SrLi$_2$SiO$_4$ (P3$_1$21); r2SCAN; hydrostatic piezoelectric coefficient: 0.0 pC/N; largest piezoelectric shear coefficient: 3.5 pC/N; largest coupling of a shear thickness vibration: 0.9 %